We ran ωB97M-V//ωB97X-D3(BJ) on SiH₃ elimination from gaseous Si₂H₅Cl⁺ yielding SiH₂Cl⁺ (parent molecule: chlorodisilane) (remark: not checked against measurements) and found that its dissociation energy at 0 K is 1.49 eV. We ran ωB97M-V//ωB97X-D3(BJ) on the gas-phase dissociation BiCl3⁺ → BiCl2 + Cl⁺ (remark: not checked against measurements) and found that its dissociation energy at 0 K is 5.52 eV.